At the hybrid DFT (HSE06) level, the v(Tl)⁰ defect (site 2 of 2) in ordered Cs0.5Rb0.5TlI2 (#10) (32-atom cell, from the pure elements) (remark: doubtful: it includes the strain energy of another functional's geometry) shows a formation energy of 2.6 eV.
According to PET-OMAD-S (machine-learned potential), ordered Ba0.5Sr0.5AgZn (#164) has a V/N of 26 Å3/atom.
According to vdW-DF, Sc2IrAl (Fm-3m) has an average DOS within approximately ±0.4 eV of the Fermi level of 0.435 states/eV per atom.
At the r2SCAN+D3(BJ) level, a (11-20) slab of MgMoN2 (#194) (4.3 Å film) shows an IP of 4.0 eV.
At the optB86b-vdW level, a neutral N vacancy (next to 2 Al and 4 Sc) in YSc4AlN6 (Cm) (24-atom cell, from the pure elements) (remark: doubtful: it includes the strain energy of another functional's geometry) shows a formation energy of 3.6 eV.
At the HISS level, the Ra(La) defect in a sheet of ILaTl (1 in 8) shows a work function φ of 4.5 eV.
At the DFT (r2SCAN) level, a thin film exposing the (001) face of NiPd4 (about 9 Å thick ({100} on the underlying cubic axes), with Au for the outermost Pd) shows a work function φ of 5.2 eV.
According to optB88-vdW, the v(Se)⁰ defect (site 1 of 9) in ordered PtS0.2Se1.8 (#156) (45-atom cell, from the pure elements) (remark: doubtful: it includes the strain energy of another functional's geometry) has a formation energy of 1.6 eV.
According to DFT (PBEsol), Co6NbTa6 (#166) has an average DOS within approximately ±0.4 eV of the Fermi level of 1.041 states/eV per atom, a Hill shear modulus of 114.2 GPa, a VRH-averaged elastic modulus E of 296.8 GPa, an elastic stiffness constant C11 of 431.5 GPa, an elastic stiffness constant C12 of 143.0 GPa and an elastic stiffness constant C13 of 162.6 GPa.
At the r2SCAN+D3(BJ) level, a (100) slab of GaIn5P6 (#5) (6.2 Å film) shows a surface formation energy of 0.9 J/m^2.
According to PET-OMAD-S (machine-learned potential), Pt2ScZn (#194) (remark: without LO-TO splitting) has an ω_max(Γ) of 220 cm^-1.
According to DFT (PBEsol), the Fe(Ga) defect in SC16 gallium monoarsenide (1 in 16) (remark: doubtful: the moment doesn't fit the electron count, so bands are partly filled on this k-mesh) has a net μ_spin per cell of 3.339 Bohr magnetons and a largest local magnetic moment (spin contribution) of 2.633 Bohr magnetons.